Simulation summary

With r²SCAN, we obtain for a free-standing (01-12) slab, 1.48 nm thick, of trigonal intermetallic Pt2Al3 (P-3m1, #164) (21-layer slab at 300 K, current in the [2-1-10] direction, from site projections within atomic spheres) a share of the ballistic conductance (layer 7 from the top, Al) of 0.9 %, a share of the ballistic conductance (layer 8 from the top, Al/Pt) of 11.3 %, a share of the ballistic conductance (layer 9 from the top, Al) of 0.8 %, a share of the ballistic conductance (layer 10 from the top, Al) of 0.8 % and a share of the ballistic conductance (layer 11 from the top, Al/Pt) of 10.5 %. Calculations on a gain peak (mostly the N-H stretch of NH bonded to Hf and N) in the infrared difference spectrum (after less before, reacting groups only, field normal to the surface, 20 cm-1 line width) of the step O-HfCl3* + Me2NNH2 → O-HfCl2(NHNMe2)* + HCl (earlier: HfCl4 binds at O-H and loses Cl as HCl) on α-cristobalite SiO2(101) with 4.9 single silanols per nm² (1.6 nm² cell) with r2SCAN+rVV10 (remark: not checked against measurements; the product may have lower forms) yield an infrared intensity gained (per cell, as that of one line of the same height) of 3.2 km/mol. Calculations on the O_{i}–Hf_{Al} complex in corundum (aluminum oxide) (charge +2, spin 1/2, about C1 symmetry, nucleus: O with 1 O at 1.35 Å, 1 Al at 1.78 Å and 1 Hf at 2.45 Å, part of the defect and with the most spin) with HSE (remark: the sign means little, as η is near 1) yield a quadrupole coupling eQVzz/h of ¹⁷O of -14.0 MHz and a field-gradient asymmetry η of 0.96. Calculations on the Va_{Ga}–F_{O} complex in beta-gallium(III) oxide (CN(Ga site) = 4 O at 1.84 Å on average, CN(O site) = 3 Ga at 1.91 Å on average, total moment 2 μ_B in the 0 charge state and 1 μ_B in the -1 charge state) with HISS (remark: such values missed their lab check) yield a vertical emission energy if radiative (electron capture at charge 0) of 2.03 eV and a vertical photoionization energy (electron release from charge -1) of 5.03 eV. With r2SCAN+rVV10//rev-vdW-DF2, we obtain for the reaction Al(CH3CH(CH2)CH3)3* → Al(CH3CH(CH2)CH3)2* + CH3CH(CH2)CH3* on Al/Ni-terminated NiAl(110) precovered with 1.2 acac per nm² (1.64 nm² cell, acac: acetylacetonate) (remark: the same calculation in rev-vdW-DF2 missed its lab check on clean surfaces' barriers; the saddle has no imaginary mode on a rigid slab; the clean surface's value is doubtful) an energy of the transition state less that on the clean surface, both relative to the gas of 0.07 eV. Calculations on the O_{i}–Zr_{Hf} complex in ferroelectric orthorhombic hafnia (charge +1, spin 1/2, about C1 symmetry, nucleus: O with 3 Hf at 2.06 to 2.15 Å, 2.54 Å from the atom with the most spin) with PBEsol on HSE06 geometries (remark: this charge is never the stable one; the electron may be partly the host's own) yield an isotropic ¹⁷O hyperfine coupling a of -7.04 MHz, an axial ¹⁷O hyperfine coupling b (A∥ = a + 2b) of -8.20 MHz, a quadrupole coupling eQVzz/h of ¹⁷O of 2.22 MHz and a net spin on the atom (in its Voronoi cell) of 0.051 electrons. Calculations on a Ga atom (bonded to 5 O; 3.08 Å from the defect) at an O vacancy holding one H (charge +1; as H on metal; the missing O was bonded to 3 In; nearest metals In at 1.9 Å, In at 2.1 Å, In at 2.3 Å, In at 3.1 Å and Ga at 3.3 Å) in a-In–Ga–Zn–O with cation ratio In:Ga:Zn = 2:1:1 with HSE06 on r2SCAN geometries (remark: such values missed their lab check; a learned potential made the glass) yield a quadrupole coupling C_Q of ⁷¹Ga of 15.7 MHz. With r2SCAN on HSE06 geometries, we obtain for the N_{O}–N_{O} complex in cubic yttria (Ia-3, #206) (charge -1, spin 1/2, about C2 symmetry, nucleus: O with 4 Y at 2.25 to 2.32 Å, 2.99 Å from the atom with the most spin, mean of 2 alike) (remark: this charge is never the stable one) a quadrupole coupling eQVzz/h of ¹⁷O of -0.93 MHz and a net spin on the atom (in its Voronoi cell) of 0.007 electrons. Calculations on an O atom (bonded to 3 Ga at 1.83 to 2.02 Å) in amorphous Ga-Zn mixed oxide with a molar Ga-to-Zn ratio of 5:1 (sample 5, generated by quenching, no defect introduced) with r2SCAN with semicore states (remark: such values missed their lab check; a learned potential made the glass) yield a quadrupole coupling C_Q of ¹⁷O of 5.78 MHz. With r2SCAN molecular dynamics, we obtain for the recoil ejection of S from the surface of clean Cu(111) surface after addition of 13.7 S/nm² (outermost surface S, 4-fold coordinated to Cu, one run after a 7.492 eV kick straight out along the normal, lateral cell area 0.66 nm², 0 K) a gain in potential energy (at 8.14 fs) of 0.87 eV, a gain in potential energy (at 17.31 fs) of 2.77 eV, a gain in potential energy (at 26.71 fs) of 4.31 eV, a gain in potential energy (at 42.14 fs) of 5.40 eV, a gain in potential energy (at 63.4 fs) of 5.73 eV and a gain in potential energy (at 88.88 fs) of 5.93 eV. With binary-encounter-Bethe (BEB) theory on G0W0 levels//ωB97X-D3(BJ), we obtain for gaseous SiHFCl2 (name: dichlorofluorosilane) (remark: this method missed its lab check) a peak total electron-impact ionization cross section of 10.2 Å². Calculations on an added W atom in a-SiN:H (H content 20 at.%) (EF − E_VBM = Eg/2) with r²SCAN (remark: not checked against measurements; the glass is a bond-switching model; no lower charge was tried) yield a most stable charge state of 0.00 e. With r2SCAN ΔSCF on HSE06 geometries, we obtain for a Hf atom (bonded to 5 O at 1.94 to 2.16 Å; 2.3 Å from the defect's centre; 1.0 Å into the orthorhombic Hf0.5Zr0.5O2 from the interface) at an O vacancy (charge +2; 0.6 Å into the amorphous SiO2 from the interface) in a stack of o-Hf0.5Zr0.5O2(100) on a-SiO2 (remark: atoms' shifts narrowly missed their lab check; one small model of the interface; the alloy is an ordered stand-in; includes a wider rearrangement of the stack; atoms move off their sites; the frozen core made Hf's shifts 21% too large in test molecules) a core-level Hf 4f binding-energy shift (relative to the same atom without the defect) of 0.08 eV. With LAK on r2SCAN geometries, we obtain for an O atom (bonded to 1 Ga and 3 Zn; 2.81 Å from the defect) at interstitial H (charge +1; as a hydroxyl; nearest metals Ga at 2.4 Å, Zn at 2.6 Å, Zn at 2.7 Å, In at 2.7 Å and Ga at 3.0 Å) in a-In–Ga–Zn–O with cation ratio In:Ga:Zn = 2:1:3 (remark: such values missed their lab check; a learned potential made the glass) a quadrupole coupling C_Q of ¹⁷O of -3.46 MHz. With r2SCAN on HSE06 geometries, we obtain for the Mg_{Ga}–Fe_{Ga} complex in hexagonal gallium nitride (charge 0, spin 2, about Cs symmetry, nucleus: N with 1 Fe at 1.93 Å and 3 Ga at 1.96 to 1.98 Å, 1.93 Å from the atom with the most spin) (remark: the sign means little, as η is near 1) a quadrupole coupling eQVzz/h of ¹⁴N of -0.66 MHz. Calculations on Li_{Zr} in orthorhombic zirconium disilicide (Cmcm, #63) (chemical-potential range limited by precipitation of the pure elements or by vacancies forming spontaneously, without other compounds as competing phases) with r²SCAN (remark: not checked against measurements) yield a solution energy (Zr-rich, Li from bulk Li) of 2.05 eV and a solution energy (Si-rich, Li from bulk Li) of 0.47 eV. With HSE, we obtain for Al_{C} in 4H-silicon carbide (at the k site of C, total magnetic moment 1 μ_B for q = +4 and 2 μ_B for q = +3) (remark: it has rearranged away from the named sites; the spin is unsure; such values missed their lab check) a relaxation energy (charge +4, from the geometry of charge +3) of 0.82 eV and a relaxation energy (charge +3, from the geometry of charge +4) of 1.06 eV. Calculations on an O atom (bonded to 2 Ga and 1 Zn; 3.24 Å from the defect) at an O vacancy holding one H (charge -1; as H on metal; the missing O was bonded to 3 Ga; nearest metals Ga at 1.6 Å, Ga at 1.7 Å, Ga at 2.1 Å, Ga at 3.4 Å and Ga at 3.5 Å) in a-In–Ga–Zn–O with cation ratio In:Ga:Zn = 1:4:1 with r²SCAN (remark: not checked against measurements; a learned potential made the glass; metals trap two of the electrons, and in HSE06 such forms are almost never as stable as charge +1; without the cell's charged background, about 0.2 eV higher per unit of positive charge; with the core hole its sign may differ) yield an initial-state O 1s binding-energy shift (relative to its element's mean in the defect-free film) of -0.03 eV and an initial-state O 1s binding-energy shift (relative to the same atom without the defect) of -0.08 eV. Calculations on the decomposition of surface-bound CH3NCH2 to surface-bound CH2NCH2 and hydrogen adatom on Pt(111) with harmonic transition-state theory on optB88-vdW//rev-vdW-DF2 (remark: the same calculation in rev-vdW-DF2 missed its lab check on barriers) yield a log10 of the forward rate constant in s⁻¹ (200 °C) of 6.6, a log10 of the forward rate constant in s⁻¹ (300 °C) of 7.8, a log10 of the forward rate constant in s⁻¹ (400 °C) of 8.6, a log10 of the backward rate constant in s⁻¹ (300 °C, per site at unit coverages) of 7.2 and a log10 of the reaction probability per collision from the gas (300 °C) of 0.0. With ωB97X-D3(BJ), we obtain for the transition state for the gas-phase protolysis reaction SiF4 + HN(CH3)2 → SiF3N(CH3)2 + HF (on the singlet potential energy surface) a Si-F distance (breaking bond) of 2.19 Å, a Si-F Mayer bond order (breaking bond) of 0.36, a H-N distance (breaking bond) of 1.29 Å, a H-N Mayer bond order (breaking bond) of 0.43, a Si-N distance (forming bond) of 1.79 Å and a Si-N Mayer bond order (forming bond) of 0.94. Calculations on diffusion of the pair of substitutional Mg and a vacancy on Cu sites in bulk θ-CuAl2 with GGA-PBEsol (remark: not checked against measurements; the defect's lowest form includes an antisite, and might come apart; a path might leave an antisite behind) yield a migration barrier of 1.01 eV. With r²SCAN, we obtain for an O atom (bonded to 2 In and 2 Zn; 3.22 Å from the defect) at an O vacancy holding two H (charge 0; as one H on metal and a hydroxyl; the missing O was bonded to 3 In; nearest metals In at 2.0 Å, In at 2.2 Å, In at 2.3 Å, Zn at 3.0 Å and In at 3.2 Å) in non-crystalline InGaZnO4 (remark: such values missed their lab check; a learned potential made the glass; includes a lasting rearrangement of the glass; the sign means little, as η is near 1) a quadrupole coupling C_Q of ¹⁷O of -1.87 MHz and a field-gradient asymmetry η of 1. With rev-vdW-DF2, we obtain for an ordered monolayer of the sulfonic acid C8H18O3S (R-SO3H → RSO3* + ½ H2, R = octyl) on bare (111)-oriented silver surface (coverage 3.97 molecules nm⁻², 2 per surface cell) (remark: not checked against measurements) a reaction energy per molecule (from the uncoated surface and the gas, negative if favourable) of -1.38 eV, a reaction energy per area (from the uncoated surface and the gas, negative if favourable) of -5.5 eV/nm² and a work function of the uncoated surface of 4.80 eV. Calculations on hexagonal tungsten disulfide (P63/mmc, #194) (2H phase, stretched in the [10-10] direction, transverse and shear stresses relaxed) with r2SCAN+rVV10 yield a distance between the W-S neighbours that the load stretches most (at 12.5% tensile strain) of 2.533 Å, a distance between the W-S neighbours that the load stretches most (at 15% tensile strain) of 2.566 Å, a distance between the W-S neighbours that the load stretches most (at 17.5% tensile strain) of 2.601 Å, a distance between the W-S neighbours that the load stretches most (at 20% tensile strain) of 2.641 Å, a distance between the W-S neighbours that the load stretches most (at 22.5% tensile strain) of 2.685 Å and a distance between the W-S neighbours that the load stretches most (at 25% tensile strain) of 2.738 Å.